{"formula": "Pm-3m ZrRh3(100) on C2/m Sc2Si2O7(110)", "xc": "r²SCAN+rVV10", "shortest interatomic distance across the interface [Å]": 2.15, "interface dipole [eV]": 0.69}
{"formula": "Pnma PtSi(100) on R-3m Bi4Te3(10-11)", "xc": "r²SCAN+rVV10", "shortest interatomic distance across the interface [Å]": 2.56, "interface dipole [eV]": 0.50}
{"formula": "ZrAl3(001)/cubic BN(100)", "xc": "r²SCAN+rVV10", "shortest interatomic distance across the interface [Å]": 1.89, "interface dipole [eV]": -2.22}
{"formula": "Ag(110)/MnTe(0001)", "xc": "r²SCAN+rVV10", "shortest interatomic distance across the interface [Å]": 2.85, "interface dipole [eV]": -1.09}
{"formula": "Ta3S2(010)/Mg2NF(101)", "xc": "r²SCAN+rVV10", "shortest interatomic distance across the interface [Å]": 2.61, "interface dipole [eV]": 1.20}
{"formula": "Lu2Si2O7(110)/Si(111)", "xc": "r²SCAN+rVV10", "shortest interatomic distance across the interface [Å]": 1.79}
{"formula": "Nb3Te(110)/In2O3(110)", "xc": "r²SCAN+rVV10", "shortest interatomic distance across the interface [Å]": 2.00, "interface dipole [eV]": -0.22}
{"formula": "CoPt(001)/SrBi2Ta2O9(100)", "xc": "r²SCAN+rVV10", "shortest interatomic distance across the interface [Å]": 1.92, "interface dipole [eV]": -1.28}